Computed values

Task: estimate the hybrid DFT (HSE06) result for Sc2Te3(10-1) (C2/m, monoclinic) (Sc2Te3 termination above Sc2Te3, from the bulk band edges).
Answer: ionization potential 5.0 eV

Task: estimate the hybrid DFT (HSE06) result for the (001) surface of Na3Th(PO4)(P2O7) (P-1) (ending in half a plane of O over Na, from the bulk band edges).
Answer: ionization potential 8.3 eV